{"formula": "GeSb2S4", "case": "2D sheet", "xc": "rev-vdW-DF2", "average nearest-neighbor distance ⟨d_NN⟩ [Å]": 2.656, "height difference Δz between the highest and lowest atoms [Å]": 10.07, "lattice parameter a [Å]": 3.843, "mean distance between the S site and its first-shell neighbors [Å]": 2.725}
{"formula": "HfNF", "sg": "P-1, triclinic", "case": "+2% biaxial strain in the (001) plane, other dimensions held", "xc": "PBE", "average nearest-neighbor distance ⟨d_NN⟩ [Å]": 2.084, "minimum first-shell coordination distance d_min of F [Å]": 2.111, "maximum first-shell bond length around fluorine [Å]": 2.478}
{"formula": "CdCl2", "sg": "R-3m, rhombohedral", "case": "+3% shear strain between [1-100] and [0001]", "xc": "r2SCAN+D3(BJ)", "average nearest-neighbor distance ⟨d_NN⟩ [Å]": 2.637, "minimum first-shell coordination distance d_min of Cd [Å]": 2.637, "maximum first-shell bond length around cadmium [Å]": 2.644}
{"formula": "ordered MgSe0.4Te0.6", "sg": "C2/m, monoclinic", "case": "+2.25% shear strain between [100] and [010]", "xc": "PBE", "average nearest-neighbor distance ⟨d_NN⟩ [Å]": 2.798, "minimum first-shell coordination distance d_min of Mg [Å]": 2.719, "maximum first-shell bond length around magnesium [Å]": 3.059}
{"formula": "Sn5Se2Te3", "sg": "R-3m", "case": "on the lattice of Ge5Se2Te3", "xc": "r²SCAN", "average nearest-neighbor distance ⟨d_NN⟩ [Å]": 2.902, "mean distance between the tin site and the 6 closest atoms [Å]": 2.916}
{"formula": "HfSnS2Se2", "case": "sheet", "xc": "PBEsol", "average nearest-neighbor distance ⟨d_NN⟩ [Å]": 2.598, "height difference Δz between the highest and lowest atoms [Å]": 3.228, "lattice parameter a [Å]": 3.663, "b-axis lattice constant [Å]": 6.512, "mean distance between the hafnium site and the 6 closest atoms [Å]": 2.595}
{"formula": "V2N", "sg": "I41/amd", "case": "on the lattice of Mo2N", "xc": "PBEsol", "average nearest-neighbor distance ⟨d_NN⟩ [Å]": 1.915, "mean distance between the vanadium site and the 3 closest atoms [Å]": 2.045}
{"formula": "Sr2SnO4", "sg": "I4/mmm, tetragonal", "case": "on the lattice of Ba2SnO4", "xc": "PBE", "average nearest-neighbor distance ⟨d_NN⟩ [Å]": 2.269, "mean distance between the strontium site and the 9 closest atoms [Å]": 2.899}
{"formula": "Al2NP", "sg": "R-3m, rhombohedral", "case": "+1.5% uniaxial strain along [1-100], other dimensions held", "xc": "PBEsol", "average nearest-neighbor distance ⟨d_NN⟩ [Å]": 2.218, "minimum first-shell coordination distance d_min of N [Å]": 2.149, "maximum first-shell bond length around nitrogen [Å]": 2.195}
{"formula": "ordered Nb0.5Ta0.5N", "sg": "P-3m1, trigonal", "case": "on the lattice of HfTaN2", "xc": "PBE", "average nearest-neighbor distance ⟨d_NN⟩ [Å]": 2.262, "mean distance between the niobium site and the 6 closest atoms [Å]": 2.300}
{"formula": "HfPtSe3Te", "case": "2D sheet, +0.8% biaxial strain in its plane", "xc": "PBEsol", "average nearest-neighbor distance ⟨d_NN⟩ [Å]": 2.574, "height difference Δz between the highest and lowest atoms [Å]": 3.704, "minimum first-shell coordination distance d_min of Se [Å]": 2.517, "maximum first-shell bond length around selenium [Å]": 2.736}
{"formula": "Mg2Cd2SeTe3", "sg": "Amm2", "case": "+2% uniaxial strain along [001], other dimensions held", "xc": "PBE", "average nearest-neighbor distance ⟨d_NN⟩ [Å]": 2.757, "minimum first-shell coordination distance d_min of Cd [Å]": 2.747, "maximum first-shell bond length around cadmium [Å]": 2.874}
{"formula": "BiSbS3", "case": "sheet, +1.6% biaxial strain in its plane", "xc": "PBE", "average nearest-neighbor distance ⟨d_NN⟩ [Å]": 2.769, "height difference Δz between the highest and lowest atoms [Å]": 6.467, "minimum first-shell coordination distance d_min of Bi [Å]": 2.749, "maximum first-shell bond length around bismuth [Å]": 3.003}
{"formula": "Ga3PAs2", "sg": "P3m1, trigonal", "case": "on the lattice of Al3PAs2", "xc": "LDA", "average nearest-neighbor distance ⟨d_NN⟩ [Å]": 2.400, "mean distance between the gallium site and the 4 closest atoms [Å]": 2.415}
{"formula": "TiNbSi2", "sg": "Immm, orthorhombic", "case": "-3.6% uniaxial strain along [010], other dimensions held", "xc": "PBEsol", "average nearest-neighbor distance ⟨d_NN⟩ [Å]": 2.568, "minimum first-shell coordination distance d_min of Nb [Å]": 2.599, "maximum first-shell bond length around niobium [Å]": 2.841}
{"formula": "W3MoSe7Te", "sg": "Cm", "case": "+1.12% shear strain between [001] and [010]", "xc": "rVV10", "average nearest-neighbor distance ⟨d_NN⟩ [Å]": 2.585, "minimum first-shell coordination distance d_min of Se [Å]": 2.562, "maximum first-shell bond length around selenium [Å]": 2.586}
{"formula": "ordered Hf0.5Zr0.5Si", "sg": "Cmmm, orthorhombic", "case": "on the lattice of HfTiSi2", "xc": "PBE", "average nearest-neighbor distance ⟨d_NN⟩ [Å]": 2.674, "mean distance between the zirconium site and the 12 closest atoms [Å]": 2.867}
{"formula": "PbZnS2", "sg": "R-3m, rhombohedral", "case": "-4.5% biaxial strain in the (0001) plane, other dimensions held", "xc": "rev-vdW-DF2", "average nearest-neighbor distance ⟨d_NN⟩ [Å]": 2.462, "minimum first-shell coordination distance d_min of Pb [Å]": 2.650, "maximum first-shell bond length around lead [Å]": 2.650}
{"formula": "ZrS3", "sg": "P21/m, monoclinic", "case": "+2% biaxial strain in the (001) plane, other dimensions held", "xc": "r2SCAN+D3(BJ)", "average nearest-neighbor distance ⟨d_NN⟩ [Å]": 2.341, "minimum first-shell coordination distance d_min of S [Å]": 2.066, "maximum first-shell bond length around sulfur [Å]": 2.766}
{"formula": "WSSe", "case": "sheet, -0.5% biaxial strain in its plane", "xc": "PBEsol", "average nearest-neighbor distance ⟨d_NN⟩ [Å]": 2.436, "height difference Δz between the highest and lowest atoms [Å]": 3.400, "minimum first-shell coordination distance d_min of W [Å]": 2.392, "maximum first-shell bond length around tungsten [Å]": 2.524}
{"formula": "Mg2SnBr6", "case": "2D sheet, -0.8% biaxial strain in its plane", "xc": "PBEsol", "average nearest-neighbor distance ⟨d_NN⟩ [Å]": 2.699, "height difference Δz between the highest and lowest atoms [Å]": 3.325, "minimum first-shell coordination distance d_min of Sn [Å]": 2.946, "maximum first-shell bond length around tin [Å]": 2.951}
{"formula": "Y4HfZrO10", "sg": "Amm2, orthorhombic", "case": "+2.25% biaxial strain in the (100) plane, other dimensions held", "xc": "PBE", "average nearest-neighbor distance ⟨d_NN⟩ [Å]": 2.159, "minimum first-shell coordination distance d_min of Y [Å]": 2.248, "maximum first-shell bond length around yttrium [Å]": 2.475}
{"formula": "Nb4C3Hf", "sg": "P63/mmc, hexagonal", "case": "+3% biaxial strain in the (0001) plane, other dimensions held", "xc": "PBEsol", "average nearest-neighbor distance ⟨d_NN⟩ [Å]": 2.342, "minimum first-shell coordination distance d_min of Nb [Å]": 2.190, "maximum first-shell bond length around niobium [Å]": 2.273}
{"formula": "VMnB4", "sg": "Pmmm, orthorhombic", "case": "+2.4% biaxial strain in the (100) plane, other dimensions held", "xc": "PBE", "average nearest-neighbor distance ⟨d_NN⟩ [Å]": 1.933, "minimum first-shell coordination distance d_min of Mn [Å]": 2.317, "maximum first-shell bond length around manganese [Å]": 2.334}
{"formula": "α-Ge3N4", "case": "+2% uniaxial strain along [0001], other dimensions held", "xc": "PBE", "average nearest-neighbor distance ⟨d_NN⟩ [Å]": 1.861, "minimum first-shell coordination distance d_min of Ge [Å]": 1.855, "maximum first-shell bond length around germanium [Å]": 1.883}
{"formula": "MnFe2Co", "sg": "Pmmm", "case": "-2.25% uniaxial strain along [100], other dimensions held", "xc": "PBE", "average nearest-neighbor distance ⟨d_NN⟩ [Å]": 2.433, "minimum first-shell coordination distance d_min of Mn [Å]": 2.433, "maximum first-shell bond length around manganese [Å]": 2.439}
{"formula": "Zr3Mn3Bi2", "sg": "R32", "case": "on the lattice of Zr3Mo3Bi2", "xc": "PBE", "average nearest-neighbor distance ⟨d_NN⟩ [Å]": 2.769, "mean distance between the manganese site and the 14 closest atoms [Å]": 3.181}
{"formula": "Pb3ZrSn2O9", "sg": "Pmm2, orthorhombic", "case": "on the lattice of Pb3ZrTi2O9", "xc": "PBE", "average nearest-neighbor distance ⟨d_NN⟩ [Å]": 2.102, "mean distance between the tin site and the 5 closest atoms [Å]": 2.025}
{"formula": "NbTiS4", "case": "2D sheet, on the lattice of NbWS4", "xc": "PBE", "average nearest-neighbor distance ⟨d_NN⟩ [Å]": 2.445, "height difference Δz between the highest and lowest atoms [Å]": 3.117, "mean distance between the titanium site and the 6 closest atoms [Å]": 2.441}
{"formula": "CSi7", "sg": "R3, rhombohedral", "case": "+1.6% biaxial strain in the (0001) plane, other dimensions held", "xc": "PBEsol", "average nearest-neighbor distance ⟨d_NN⟩ [Å]": 2.098, "minimum first-shell coordination distance d_min of C [Å]": 1.909, "maximum first-shell bond length around carbon [Å]": 2.004}
{"formula": "Sr3AsCl3", "sg": "Pm-3m, cubic", "case": "on the lattice of Sr3PCl3", "xc": "PBEsol", "average nearest-neighbor distance ⟨d_NN⟩ [Å]": 2.976, "mean distance between the arsenic site and the 6 closest atoms [Å]": 2.976}
{"formula": "ScN", "sg": "Fm-3m, cubic", "case": "on the lattice of InN", "xc": "PBE", "average nearest-neighbor distance ⟨d_NN⟩ [Å]": 2.350, "mean distance between the scandium site and the 6 closest atoms [Å]": 2.350}